crystal  symmetry  case  functional  remark  result
Sr₂Au₃Zn  Pmm2  -  r²SCAN+rVV10  -  density 9.30 g/cm³; energy above competing phases 2 meV/atom; cohesive energy 3.52 eV/atom; states at Fermi level 0.45 per eV per atom
CuTlInGa₃  P4/nmm  -  anisotropic Eliashberg theory in PBEsol  -  superconducting temperature by anisotropic Eliashberg theory 2.2 K
GaGe₂Te  R3m  -  r²SCAN+D4  -  density 5.37 g/cm³; energy above competing phases 4 meV/atom
CsHfReO₆  Imma  -  r2SCAN  -  net moment 0.0 μB per atom
Zr₃Mo₃GeP₂  P-62m  -  r2SCAN  -  root-mean-square Fermi velocity 2.45 10⁵ m/s; ratio of the highest to the lowest plasma frequency 1.66
Li₈TiS₆  P6₃cm  -  HSE06  -  calculated band gap 3.5 eV
PdCuBe₂  Fm-3m  -  r2SCAN  -  net moment 0.0 μB per atom
Na₅Y₄Si₄O₁₆F  I-4  window: 700 1400  r2SCAN  -  strongest Raman line between 700 and 1400 cm⁻¹ 856 cm⁻¹; scattering efficiency of the strongest Raman line between 700 and 1400 cm⁻¹ 27.6 10⁻⁹ per cm and steradian; scattering efficiency of all the Raman lines between 700 and 1400 cm⁻¹, longitudinal ones aside 44.5 10⁻⁹ per cm and steradian; share of the strongest Raman line between 700 and 1400 cm⁻¹ in the spectrum's area 25 %; highest vibration at Γ, without the longitudinal shift 978 cm⁻¹
ThSi2-type yttrium disilicide  I4₁/amd  -  linear response in PBEsol  -  electron-phonon coupling λ 0.73
gold monobromide  Cmme  -  HSE06 with spin-orbit coupling  -  excess of the least direct gap over the band gap by HSE06 with spin-orbit coupling 0.17 eV; narrowing of HSE06's band gap by spin-orbit coupling 0.03 eV
Li₄PdPt₃H₄  P4/mmm  element: H  a learned potential, harmonic, on a structure that the potential relaxed and DFT didn't  -  lowest optical phonon at Γ (negative if imaginary) by a learned potential 77 cm⁻¹; highest phonon at Γ without the LO shift by a learned potential 1481 cm⁻¹; lowest phonon among the waves that double the cell (negative if imaginary) by a learned potential 48 cm⁻¹; most imaginary phonon (negative, or 0 if there is none) by a learned potential 0 cm⁻¹; top of the phonon spectrum by a learned potential 1707 cm⁻¹; mean phonon frequency by a learned potential 506 cm⁻¹
brizziite (sodium antimonate)  -  -  r2SCAN  -  energy of formation -1.8 eV per atom
SrCaIBr3  Pc  -  HSE06  -  calculated band gap 5.0 eV
cubic perovskite SrIrO₃  -  -  r2SCAN  -  energy of formation -1.7 eV per atom
Ti₄GaAlN₂  P-6m2  -  isotropic Eliashberg theory in r²SCAN  -  superconducting temperature by isotropic Eliashberg theory in r2SCAN 0.0 K
ThBeSiC2  P3m1  -  vdW-DF-cx  -  density 8.31 g/cm³; states at Fermi level 0.21 per eV per atom
Ti₄InC₂S  P-6m2  -  r2SCAN  -  net moment 0.0 μB per atom
YInTe₃  P3m1  -  optB86b-vdW  -  volume 35 Å³ per atom
CaSiH  Cmcm  -  r2SCAN  -  resistivity at 300 K of a square wire 8 nm wide in r2SCAN 26.7 μΩ cm
Rb2Li2HfSe4  P42/mcm  -  r2SCAN  -  net moment 0.0 μB per atom
Li7NiMo2O10  P1  -  r²SCAN+U  the magnetic order is undecided  net moment 0.0 μB per atom
CsNbS₃  Cmc2₁  -  HSE06  -  calculated least direct gap 1.36 eV
PaSb  R-3m  -  r2SCAN  -  energy of formation -0.6 eV per atom
NiHfS₂  P3m1  -  r2SCAN  -  energy above competing phases 37 meV/atom